Relaxed structures from a DFT study of these cases:
- Co(CO)3(NO) adsorbed on a full inhibitor layer of (dimethylamino)trimethylsilane (bound by SiMe3(NMe2) → SiC5H14N* + ½ H2; 1.9 per nm²) on bare Ru(0001)
- the reaction Co(CO)3(NO) → Co(CO)2(NO)* + CO* at a full inhibitor layer of (dimethylamino)trimethylsilane (bound by SiMe3(NMe2) → SiC5H14N* + ½ H2; 1.9 per nm²) on bare Ru(0001)
- the reaction Co(CO)3(NO) → Co(CO)3* + NO* at a full inhibitor layer of (dimethylamino)trimethylsilane (bound by SiMe3(NMe2) → SiC5H14N* + ½ H2; 1.9 per nm²) on bare Ru(0001)
- the reaction Co(CO)3(NO) → Co(CO)3(NO)* (between the inhibitors) at a full inhibitor layer of (dimethylamino)trimethylsilane (bound by SiMe3(NMe2) → SiC5H14N* + ½ H2; 1.9 per nm²) on bare Ru(0001)
- Co(CO)3(NO) adsorbed on a full inhibitor layer of (dimethylamino)trimethylsilane (bound by SiMe3(NMe2) → SiC5H14N* + ½ H2; 1.9 per nm²), less one molecule per cell, on bare Ru(0001)
- the reaction Co(CO)3(NO) → Co(CO)2(NO)* + CO* at a full inhibitor layer of (dimethylamino)trimethylsilane (bound by SiMe3(NMe2) → SiC5H14N* + ½ H2; 1.9 per nm²), less one molecule per cell, on bare Ru(0001)

They can include metastable forms and reference structures, such as a clean host or a free molecule. Learned potentials proposed many of the starting structures, and made any amorphous part.

A slab (C15H42N3Ru100Si3), relaxed in r2SCAN+rVV10 with the first 50 atoms held:
163
Lattice="13.485 0 0 -6.7425 11.6784 0 0 0 25" pbc="T T F"
Ru 0 1.557 6
Ru 2.697 1.557 6
Ru 5.394 1.557 6
Ru 8.091 1.557 6
Ru 10.788 1.557 6
Ru -1.349 3.893 6
Ru 1.348 3.893 6
Ru 4.045 3.893 6
Ru 6.742 3.893 6
Ru 9.439 3.893 6
Ru -2.697 6.229 6
Ru 0 6.229 6
Ru 2.697 6.229 6
Ru 5.394 6.229 6
Ru 8.091 6.229 6
Ru -4.046 8.564 6
Ru -1.349 8.564 6
Ru 1.348 8.564 6
Ru 4.045 8.564 6
Ru 6.742 8.564 6
Ru -5.394 10.9 6
Ru -2.697 10.9 6
Ru 0 10.9 6
Ru 2.697 10.9 6
Ru 5.394 10.9 6
Ru 1.348 0.779 8.126
Ru 4.045 0.779 8.126
Ru 6.742 0.779 8.126
Ru 9.439 0.779 8.126
Ru 12.136 0.779 8.126
Ru 0 3.114 8.126
Ru 2.697 3.114 8.126
Ru 5.394 3.114 8.126
Ru 8.091 3.114 8.126
Ru 10.788 3.114 8.126
Ru -1.349 5.45 8.126
Ru 1.348 5.45 8.126
Ru 4.045 5.45 8.126
Ru 6.742 5.45 8.126
Ru 9.439 5.45 8.126
Ru -2.697 7.786 8.126
Ru 0 7.786 8.126
Ru 2.697 7.786 8.126
Ru 5.394 7.786 8.126
Ru 8.091 7.786 8.126
Ru -4.046 10.121 8.126
Ru -1.349 10.121 8.126
Ru 1.348 10.121 8.126
Ru 4.045 10.121 8.126
Ru 6.742 10.121 8.126
Ru 0.001 1.554 10.248
Ru 8.094 1.561 10.229
Ru 10.786 1.56 10.246
Ru 4.044 3.884 10.228
Ru 9.438 3.897 10.248
Ru 5.402 6.217 10.249
Ru -1.346 8.554 10.247
Ru 4.036 8.574 10.231
Ru 6.746 8.57 10.247
Ru -5.397 10.917 10.228
Ru 2.684 1.56 10.264
Ru 5.412 1.561 10.264
Ru -1.349 3.894 10.252
Ru 1.35 3.895 10.251
Ru 6.738 3.903 10.26
Ru -2.698 6.228 10.257
Ru 0.002 6.232 10.254
Ru 2.697 6.211 10.254
Ru 8.085 6.224 10.255
Ru -4.042 8.567 10.259
Ru 1.342 8.575 10.272
Ru -2.709 10.896 10.254
Ru 0.017 10.902 10.259
Ru 2.681 10.901 10.267
Ru 5.384 10.9 10.257
Ru 4.069 0.823 12.303
Ru 6.708 0.763 12.349
Ru 9.451 0.805 12.294
Ru 12.081 0.782 12.289
Ru 0.006 3.116 12.32
Ru 2.692 3.12 12.295
Ru 5.371 3.136 12.292
Ru 8.098 3.1 12.286
Ru 10.77 3.116 12.297
Ru 1.325 5.435 12.297
Ru 9.475 5.445 12.29
Ru -1.356 5.457 12.303
Ru 4.053 5.483 12.337
Ru 2.692 7.749 12.288
Ru -2.694 7.767 12.299
Ru -0.015 7.751 12.3
Ru 5.366 7.802 12.282
Ru 8.123 7.771 12.284
Ru -4.068 10.121 12.33
Ru -1.364 10.125 12.296
Ru 6.731 10.137 12.324
Ru 4.046 10.156 12.29
Ru 1.338 0.778 12.384
Ru 6.777 5.447 12.405
Ru 1.367 10.115 12.412
C 4.225 6.795 14.046
C -5.46 11.029 13.986
H 7.137 10.274 14.139
C -1.067 11.634 14.069
H 4.942 7.699 14.158
H -4.534 10.373 14.224
H -1.485 10.556 14.168
H -0.299 3.017 14.416
H 4.845 0.554 14.498
H 3.288 7.187 14.491
N 6.823 5.63 14.714
H 8.588 6.792 14.722
H 1.257 7.918 14.743
N 1.304 10.035 14.743
H 4.675 3.256 14.824
H 7.086 7.742 14.787
H 7.046 3.546 14.916
H -0.328 8.675 14.879
H 3.263 9.266 14.923
H 11.443 1.338 15.012
H 8.735 1.597 14.965
H 8.56 4.454 14.966
H 3.164 11.027 14.953
C 7.575 6.83 15.143
C 0.716 8.754 15.197
H 1.257 2.972 15.296
C 7.513 4.458 15.287
Si 5.099 5.694 15.273
C 2.676 10.112 15.289
Si 0.3 11.433 15.326
C 0.19 2.791 15.408
H 3.131 1.551 15.535
C 4.457 3.981 15.616
Si 1.069 0.182 15.688
H 3.367 4.035 15.693
C 8.151 1.177 15.789
N -0.091 1.455 15.841
C 11.97 1.218 15.975
H -0.24 3.535 16.092
C 2.728 0.821 16.239
H 7.523 1.97 16.201
H 7.657 6.877 16.237
H 11.777 0.212 16.348
H 0.766 8.658 16.289
H -3.305 11.671 16.302
H 7.482 4.473 16.388
H 6.337 9.987 16.441
H 2.67 10.079 16.39
H 8.83 0.863 16.588
H 4.846 3.604 16.567
H 11.531 1.938 16.679
C 7.242 10.473 16.817
C 5.06 6.566 16.941
H 5.34 7.619 16.878
H -5.465 9.706 16.866
H -1.215 10.128 16.864
C -0.486 10.934 16.963
H 2.66 1.288 17.224
H 4.038 6.519 17.329
H 5.733 0.125 17.371
H 5.706 6.087 17.682
H 0.258 10.629 17.704
H 7.045 10.821 17.834

A slab (C18CoH42N4O4Ru100Si3), relaxed in r2SCAN+rVV10 with the first 50 atoms held:
172
Lattice="13.485 0 0 -6.7425 11.6784 0 0 0 27.5" pbc="T T F"
Ru 0 1.557 6
Ru 2.697 1.557 6
Ru 5.394 1.557 6
Ru 8.091 1.557 6
Ru 10.788 1.557 6
Ru -1.349 3.893 6
Ru 1.348 3.893 6
Ru 4.045 3.893 6
Ru 6.742 3.893 6
Ru 9.439 3.893 6
Ru -2.697 6.229 6
Ru 0 6.229 6
Ru 2.697 6.229 6
Ru 5.394 6.229 6
Ru 8.091 6.229 6
Ru -4.046 8.564 6
Ru -1.349 8.564 6
Ru 1.348 8.564 6
Ru 4.045 8.564 6
Ru 6.742 8.564 6
Ru -5.394 10.9 6
Ru -2.697 10.9 6
Ru 0 10.9 6
Ru 2.697 10.9 6
Ru 5.394 10.9 6
Ru 1.348 0.779 8.126
Ru 4.045 0.779 8.126
Ru 6.742 0.779 8.126
Ru 9.439 0.779 8.126
Ru 12.136 0.779 8.126
Ru 0 3.114 8.126
Ru 2.697 3.114 8.126
Ru 5.394 3.114 8.126
Ru 8.091 3.114 8.126
Ru 10.788 3.114 8.126
Ru -1.349 5.45 8.126
Ru 1.348 5.45 8.126
Ru 4.045 5.45 8.126
Ru 6.742 5.45 8.126
Ru 9.439 5.45 8.126
Ru -2.697 7.786 8.126
Ru 0 7.786 8.126
Ru 2.697 7.786 8.126
Ru 5.394 7.786 8.126
Ru 8.091 7.786 8.126
Ru -4.046 10.121 8.126
Ru -1.349 10.121 8.126
Ru 1.348 10.121 8.126
Ru 4.045 10.121 8.126
Ru 6.742 10.121 8.126
Ru 10.787 1.547 10.237
Ru 0.003 1.552 10.235
Ru 2.695 1.562 10.236
Ru -1.342 3.891 10.246
Ru 4.04 3.892 10.246
Ru 9.431 3.902 10.25
Ru 0.01 6.231 10.226
Ru -4.045 8.567 10.238
Ru -1.332 8.579 10.23
Ru 4.057 8.562 10.244
Ru -5.396 10.918 10.228
Ru 5.395 1.551 10.256
Ru 8.093 1.562 10.256
Ru 1.356 3.901 10.259
Ru 6.753 3.904 10.26
Ru -2.699 6.225 10.257
Ru 2.691 6.218 10.267
Ru 5.401 6.223 10.256
Ru 8.071 6.216 10.273
Ru 1.339 8.562 10.253
Ru 6.728 8.557 10.266
Ru -2.683 10.9 10.252
Ru 0.009 10.899 10.255
Ru 2.689 10.898 10.259
Ru 5.395 10.898 10.256
Ru 4.051 0.797 12.276
Ru 6.745 0.794 12.293
Ru 9.443 0.779 12.274
Ru 12.117 0.774 12.287
Ru 0.042 3.059 12.293
Ru 2.69 3.122 12.293
Ru 5.387 3.088 12.296
Ru 8.086 3.094 12.284
Ru 10.779 3.065 12.31
Ru 3.989 5.446 12.283
Ru -2.711 7.814 12.33
Ru -0.015 7.835 12.34
Ru 2.73 7.795 12.279
Ru 8.081 7.789 12.31
Ru 4.047 10.121 12.268
Ru -4.05 10.158 12.274
Ru 6.761 10.151 12.293
Ru 1.357 0.779 12.363
Ru -1.367 5.408 12.367
Ru 1.393 5.419 12.397
Ru 6.689 5.414 12.397
Ru 9.479 5.451 12.424
Ru 5.391 7.79 12.37
Ru -1.337 10.122 12.375
Ru 1.37 10.112 12.393
N -0.03 6.258 13.56
C 10.705 4.532 13.954
C -3.796 7.395 13.993
C -5.335 11.087 14.015
H -4.456 10.387 14.221
H 7.244 10.441 14.247
H 5.887 3.049 14.283
H -0.101 3.041 14.354
H 12.015 0.889 14.485
O 10.629 3.424 14.502
H 4.456 4.145 14.54
Co -2.44 6.246 14.493
O 8.628 7.807 14.485
C 5.571 8.066 14.493
H 2.705 8.261 14.507
C -1.397 9.989 14.525
H 7.137 1.316 14.647
H 8.052 3.807 14.749
N 6.366 5.081 14.697
H 6.478 8.633 14.715
N 1.598 10.071 14.673
H 3.667 10.518 14.666
H 9.356 0.263 14.752
O -0.466 6.467 14.783
H -1.549 8.94 14.808
C 5.476 3.924 14.852
H 4.727 8.656 14.868
H -2.285 10.525 14.882
H 1.011 8.055 15.035
H 2.968 2.381 15.135
C 1.889 8.694 15.115
C 2.733 10.908 15.096
H 8.377 5.486 15.209
H 3.185 5.916 15.247
H 3.884 0.899 15.307
C 7.658 4.679 15.289
C 0.116 2.872 15.457
Si 5.618 6.547 15.531
Si 0.046 10.632 15.451
Si 1.49 0.441 15.61
C 6.901 0.809 15.595
C 12.301 0.882 15.579
C 3.043 1.463 15.722
H 1.076 3.341 15.66
N 0.102 1.482 15.79
H 5.945 1.198 15.95
H 5.451 3.56 15.889
H 5.546 11.518 15.907
H -0.683 3.415 15.968
H 11.507 1.441 16.084
C 3.886 6.069 16.074
C -2.845 6.148 16.184
H 2.235 8.69 16.156
H 2.841 10.907 16.192
H 7.669 1.106 16.315
H 7.54 4.396 16.343
H 3.871 5.175 16.702
H 3.502 6.892 16.683
H 3.276 1.716 16.761
H 7.633 7.148 16.879
H -4.426 10.191 16.908
H 7.306 10.225 16.944
C -5.29 10.859 16.991
C 6.602 6.866 17.093
H -0.093 8.886 17.24
C 0.044 9.969 17.209
O -3.131 6.057 17.294
H 6.132 7.707 17.613
H -0.802 10.417 17.74
H 6.609 6.021 17.785
H 0.946 10.22 17.773
H -5.263 11.336 17.973

A slab (C13CoH28N3O4Ru100Si2), relaxed in r2SCAN+rVV10 with the first 50 atoms held:
151
Lattice="13.485 0 0 -6.7425 11.6784 0 0 0 25" pbc="T T F"
Ru 0 1.557 6
Ru 2.697 1.557 6
Ru 5.394 1.557 6
Ru 8.091 1.557 6
Ru 10.788 1.557 6
Ru -1.349 3.893 6
Ru 1.348 3.893 6
Ru 4.045 3.893 6
Ru 6.742 3.893 6
Ru 9.439 3.893 6
Ru -2.697 6.229 6
Ru 0 6.229 6
Ru 2.697 6.229 6
Ru 5.394 6.229 6
Ru 8.091 6.229 6
Ru -4.046 8.564 6
Ru -1.349 8.564 6
Ru 1.348 8.564 6
Ru 4.045 8.564 6
Ru 6.742 8.564 6
Ru -5.394 10.9 6
Ru -2.697 10.9 6
Ru 0 10.9 6
Ru 2.697 10.9 6
Ru 5.394 10.9 6
Ru 1.348 0.779 8.126
Ru 4.045 0.779 8.126
Ru 6.742 0.779 8.126
Ru 9.439 0.779 8.126
Ru 12.136 0.779 8.126
Ru 0 3.114 8.126
Ru 2.697 3.114 8.126
Ru 5.394 3.114 8.126
Ru 8.091 3.114 8.126
Ru 10.788 3.114 8.126
Ru -1.349 5.45 8.126
Ru 1.348 5.45 8.126
Ru 4.045 5.45 8.126
Ru 6.742 5.45 8.126
Ru 9.439 5.45 8.126
Ru -2.697 7.786 8.126
Ru 0 7.786 8.126
Ru 2.697 7.786 8.126
Ru 5.394 7.786 8.126
Ru 8.091 7.786 8.126
Ru -4.046 10.121 8.126
Ru -1.349 10.121 8.126
Ru 1.348 10.121 8.126
Ru 4.045 10.121 8.126
Ru 6.742 10.121 8.126
Ru 0.001 1.568 10.243
Ru 8.092 1.562 10.25
Ru -1.342 3.893 10.247
Ru 4.053 3.902 10.242
Ru 6.746 3.904 10.248
Ru 8.084 6.226 10.209
Ru -1.344 8.56 10.242
Ru 4.041 8.567 10.25
Ru -5.398 10.911 10.246
Ru 0.01 10.888 10.247
Ru 2.692 1.565 10.256
Ru 5.394 1.563 10.254
Ru 10.785 1.554 10.263
Ru 1.346 3.889 10.263
Ru 9.442 3.908 10.254
Ru -2.706 6.223 10.253
Ru 0.003 6.219 10.26
Ru 2.69 6.227 10.26
Ru 5.402 6.223 10.251
Ru -4.046 8.552 10.251
Ru 1.348 8.573 10.262
Ru 6.75 8.558 10.258
Ru -2.683 10.891 10.254
Ru 2.689 10.889 10.255
Ru 5.388 10.902 10.263
Ru 1.346 0.746 12.315
Ru 4.058 0.776 12.276
Ru 6.746 0.82 12.27
Ru 9.457 0.795 12.29
Ru 12.114 0.757 12.281
Ru 2.729 3.133 12.332
Ru 5.414 3.08 12.285
Ru 8.097 3.075 12.291
Ru 10.772 3.096 12.285
Ru -1.341 5.456 12.282
Ru 1.354 5.475 12.288
Ru 4.012 5.487 12.289
Ru -2.668 7.771 12.286
Ru -0.009 7.762 12.305
Ru 2.716 7.757 12.292
Ru 5.35 7.809 12.298
Ru -4.039 10.13 12.275
Ru -1.371 10.149 12.322
Ru 4.072 10.118 12.294
Ru 6.708 10.121 12.292
Ru -0.006 3.105 12.386
Ru 6.67 5.414 12.438
Ru 9.488 5.43 12.437
Ru 8.091 7.849 12.426
Ru 1.35 10.135 12.397
H 3.146 3.678 14.217
N 6.536 5.201 14.344
C 8.368 8.279 14.291
C 1.419 0.395 14.411
C 9.641 5.276 14.406
Co 7.969 6.268 14.43
C -1.685 10.558 14.392
H 0.13 7.377 14.461
H 9.264 0.346 14.642
N -0.039 3.015 14.643
H 11.323 2.877 14.677
N 1.328 10.268 14.673
H -4.39 11.589 14.727
H -1.727 11.629 14.655
H 7.516 0.644 14.805
H 12.179 1.317 14.797
H -0.864 4.954 14.838
H -2.609 10.098 14.771
H -6.133 11.42 14.762
H 0.914 4.893 14.876
H 2.307 8.395 14.907
H 3.379 9.803 14.902
C -1.289 2.37 15.103
C 2.926 3.035 15.111
O 5.821 4.629 15.124
O -4.831 9.051 15.141
C 1.589 11.657 15.105
H 3.8 2.393 15.245
C -0.001 4.386 15.196
C 2.407 9.429 15.244
Si 1.363 2.026 15.255
O 10.292 4.877 15.312
H -1.399 7.539 15.341
C -0.361 7.885 15.316
Si -0.303 9.75 15.316
H 2.953 3.786 15.908
H 8.457 0.036 16.194
H -1.381 2.429 16.195
C 8.024 6.463 16.166
H 0.147 7.493 16.204
H -0.046 4.371 16.294
H 2.39 9.46 16.342
C 1.11 1.781 17.101
C -0.38 10.27 17.119
H -0.474 11.35 17.242
H 0.292 1.093 17.322
O 8.069 6.591 17.303
H 2.022 1.33 17.503
H -1.277 9.816 17.552
H 0.939 2.709 17.652
H 0.472 9.93 17.713

A slab (C13CoH28N3O4Ru100Si2), relaxed in r2SCAN+rVV10 with the first 50 atoms held:
151
Lattice="13.485 0 0 -6.7425 11.6784 0 0 0 25" pbc="T T F"
Ru 0 1.557 6
Ru 2.697 1.557 6
Ru 5.394 1.557 6
Ru 8.091 1.557 6
Ru 10.788 1.557 6
Ru -1.349 3.893 6
Ru 1.348 3.893 6
Ru 4.045 3.893 6
Ru 6.742 3.893 6
Ru 9.439 3.893 6
Ru -2.697 6.229 6
Ru 0 6.229 6
Ru 2.697 6.229 6
Ru 5.394 6.229 6
Ru 8.091 6.229 6
Ru -4.046 8.564 6
Ru -1.349 8.564 6
Ru 1.348 8.564 6
Ru 4.045 8.564 6
Ru 6.742 8.564 6
Ru -5.394 10.9 6
Ru -2.697 10.9 6
Ru 0 10.9 6
Ru 2.697 10.9 6
Ru 5.394 10.9 6
Ru 1.348 0.779 8.126
Ru 4.045 0.779 8.126
Ru 6.742 0.779 8.126
Ru 9.439 0.779 8.126
Ru 12.136 0.779 8.126
Ru 0 3.114 8.126
Ru 2.697 3.114 8.126
Ru 5.394 3.114 8.126
Ru 8.091 3.114 8.126
Ru 10.788 3.114 8.126
Ru -1.349 5.45 8.126
Ru 1.348 5.45 8.126
Ru 4.045 5.45 8.126
Ru 6.742 5.45 8.126
Ru 9.439 5.45 8.126
Ru -2.697 7.786 8.126
Ru 0 7.786 8.126
Ru 2.697 7.786 8.126
Ru 5.394 7.786 8.126
Ru 8.091 7.786 8.126
Ru -4.046 10.121 8.126
Ru -1.349 10.121 8.126
Ru 1.348 10.121 8.126
Ru 4.045 10.121 8.126
Ru 6.742 10.121 8.126
Ru 0.002 1.571 10.241
Ru 2.697 1.565 10.244
Ru 10.782 1.557 10.249
Ru 6.737 3.903 10.249
Ru 9.438 3.895 10.245
Ru 5.39 6.224 10.216
Ru 8.086 6.231 10.244
Ru -1.343 8.562 10.241
Ru 4.045 8.558 10.236
Ru -2.685 10.888 10.246
Ru 5.386 10.893 10.247
Ru 5.397 1.565 10.251
Ru 8.091 1.561 10.251
Ru -1.339 3.891 10.256
Ru 1.347 3.892 10.26
Ru 4.052 3.912 10.258
Ru -2.696 6.222 10.263
Ru 0.001 6.219 10.259
Ru 2.705 6.222 10.259
Ru -4.044 8.562 10.259
Ru 1.344 8.573 10.267
Ru 6.737 8.557 10.261
Ru -5.394 10.916 10.263
Ru 0.007 10.892 10.252
Ru 2.69 10.893 10.259
Ru 1.336 0.75 12.306
Ru 4.063 0.788 12.269
Ru 6.731 0.82 12.273
Ru 9.457 0.787 12.286
Ru 12.098 0.76 12.261
Ru 2.71 3.093 12.309
Ru 5.394 3.077 12.292
Ru 8.103 3.08 12.297
Ru 10.757 3.125 12.287
Ru -1.365 5.451 12.291
Ru 1.323 5.46 12.291
Ru 9.475 5.466 12.3
Ru -2.705 7.751 12.29
Ru 0 7.757 12.309
Ru 2.682 7.788 12.277
Ru 8.142 7.792 12.298
Ru -4.057 10.11 12.288
Ru -1.377 10.139 12.336
Ru 4.045 10.14 12.283
Ru 6.776 10.133 12.307
Ru -0.018 3.085 12.399
Ru 6.822 5.411 12.428
Ru 5.41 7.846 12.406
Ru 1.351 10.139 12.386
Ru 3.982 5.445 12.471
C 1.128 0.077 14.312
C 7.103 4.951 14.283
C 5.62 8.18 14.333
N 3.757 5.75 14.364
Co 5.466 6.226 14.433
H 0.262 7.282 14.389
C -1.646 10.411 14.44
H 2.975 3.235 14.454
H 9.192 0.411 14.624
H 11.185 2.95 14.617
H 6.986 11.152 14.589
H 11.842 1.287 14.666
N -0.175 2.837 14.661
N 1.363 10.265 14.654
H -4.735 11.208 14.694
H -1.74 11.469 14.731
H 7.431 0.605 14.806
H -2.553 9.898 14.794
H 3.444 9.935 14.814
H 2.461 8.452 14.851
C 11.983 2.313 15.037
H 0.906 4.627 15.039
H -0.859 4.81 14.955
O 7.661 4.355 15.134
C 1.546 11.664 15.093
O 2.852 5.736 15.168
O 5.751 8.996 15.184
C 2.51 9.494 15.18
Si 1.104 1.679 15.266
C 2.74 2.569 15.306
C -0.044 4.166 15.304
C -0.181 7.776 15.28
Si -0.218 9.641 15.319
H 3.552 1.838 15.354
H -1.199 7.389 15.382
H 11.857 2.308 16.128
H 0.422 7.395 16.112
H 8.422 0.043 16.181
H 2.808 3.217 16.185
C 5.69 6.246 16.164
H 2.538 9.516 16.278
H -0.115 4.081 16.397
H -0.187 0.624 17.141
C 0.68 1.28 17.052
C -0.259 10.103 17.141
O 5.832 6.274 17.3
H -0.43 11.169 17.303
H 1.532 0.744 17.481
H -1.093 9.567 17.603
H 0.513 2.165 17.671
H 0.644 9.814 17.684

A slab (C10H28N2Ru100Si2), relaxed in r2SCAN+rVV10 with the first 50 atoms held:
142
Lattice="13.485 0 0 -6.7425 11.6784 0 0 0 25" pbc="T T F"
Ru 0 1.557 6
Ru 2.697 1.557 6
Ru 5.394 1.557 6
Ru 8.091 1.557 6
Ru 10.788 1.557 6
Ru -1.349 3.893 6
Ru 1.348 3.893 6
Ru 4.045 3.893 6
Ru 6.742 3.893 6
Ru 9.439 3.893 6
Ru -2.697 6.229 6
Ru 0 6.229 6
Ru 2.697 6.229 6
Ru 5.394 6.229 6
Ru 8.091 6.229 6
Ru -4.046 8.564 6
Ru -1.349 8.564 6
Ru 1.348 8.564 6
Ru 4.045 8.564 6
Ru 6.742 8.564 6
Ru -5.394 10.9 6
Ru -2.697 10.9 6
Ru 0 10.9 6
Ru 2.697 10.9 6
Ru 5.394 10.9 6
Ru 1.348 0.779 8.126
Ru 4.045 0.779 8.126
Ru 6.742 0.779 8.126
Ru 9.439 0.779 8.126
Ru 12.136 0.779 8.126
Ru 0 3.114 8.126
Ru 2.697 3.114 8.126
Ru 5.394 3.114 8.126
Ru 8.091 3.114 8.126
Ru 10.788 3.114 8.126
Ru -1.349 5.45 8.126
Ru 1.348 5.45 8.126
Ru 4.045 5.45 8.126
Ru 6.742 5.45 8.126
Ru 9.439 5.45 8.126
Ru -2.697 7.786 8.126
Ru 0 7.786 8.126
Ru 2.697 7.786 8.126
Ru 5.394 7.786 8.126
Ru 8.091 7.786 8.126
Ru -4.046 10.121 8.126
Ru -1.349 10.121 8.126
Ru 1.348 10.121 8.126
Ru 4.045 10.121 8.126
Ru 6.742 10.121 8.126
Ru 2.695 1.565 10.241
Ru 5.395 1.568 10.245
Ru 8.096 1.56 10.244
Ru 6.741 3.893 10.248
Ru -0.003 6.226 10.249
Ru -1.346 8.559 10.226
Ru 4.045 8.566 10.249
Ru -2.698 10.888 10.25
Ru 0.008 10.888 10.249
Ru 5.385 10.891 10.247
Ru 0.006 1.568 10.252
Ru 10.776 1.561 10.253
Ru -1.34 3.888 10.26
Ru 1.347 3.887 10.264
Ru 4.045 3.894 10.256
Ru 9.438 3.897 10.261
Ru -2.699 6.226 10.252
Ru 2.695 6.228 10.257
Ru 5.393 6.231 10.251
Ru 8.092 6.231 10.251
Ru -4.049 8.565 10.25
Ru 1.342 8.571 10.261
Ru 6.741 8.558 10.26
Ru -5.385 10.908 10.257
Ru 2.688 10.895 10.257
Ru 12.124 0.749 12.295
Ru 1.302 0.759 12.336
Ru 4.042 0.767 12.301
Ru 6.722 0.799 12.297
Ru 9.441 0.8 12.295
Ru 2.72 3.121 12.295
Ru 8.098 3.126 12.304
Ru 10.752 3.122 12.299
Ru 5.384 3.154 12.301
Ru 4.047 5.448 12.306
Ru 6.742 5.442 12.305
Ru -1.362 5.479 12.292
Ru 1.354 5.47 12.295
Ru 9.439 5.458 12.304
Ru -2.703 7.785 12.299
Ru -0.019 7.761 12.29
Ru 2.711 7.767 12.295
Ru 5.389 7.777 12.307
Ru 8.099 7.782 12.304
Ru -4.044 10.08 12.3
Ru 4.042 10.093 12.288
Ru 6.759 10.111 12.321
Ru -1.354 10.167 12.33
Ru 0.012 3.142 12.405
Ru 1.372 10.093 12.413
C 0.047 0.22 14.034
C -1.184 11.527 14.018
H 12.395 0.445 14.155
H 6.337 0.699 14.166
H 4.641 0.307 14.451
H 6.863 10.872 14.469
N 0.005 3.1 14.721
N 1.301 10.1 14.733
H 11.426 2.578 14.823
H -1.722 4.317 14.812
H 8.598 0.477 14.868
H 3.056 2.029 14.926
H 1.88 4.084 14.943
H 0.466 5.149 14.904
H -1.106 7.952 14.86
H 1.242 7.984 14.935
H 3.202 11.005 14.856
H 2.862 8.693 14.956
C -1.377 3.351 15.196
C 2.188 11.178 15.232
Si 0.623 1.481 15.287
C 0.846 4.188 15.273
C 1.827 8.832 15.291
Si -0.428 10.35 15.263
C -1.284 8.731 15.607
H -2.365 8.909 15.61
C 2.441 1.545 15.688
H 2.787 0.509 15.776
H -1.423 3.371 16.292
H 2.214 11.191 16.329
H 0.809 4.195 16.373
H 1.816 8.852 16.39
H -0.997 8.354 16.594
H 2.608 2.038 16.65
H 6.733 0.586 16.844
H 12.199 0.903 16.821
C -0.214 1.079 16.921
C -0.404 11.249 16.914
H 0.237 0.162 17.314
H -1.435 11.322 17.273
H -0.064 1.859 17.672
H 0.164 10.71 17.677
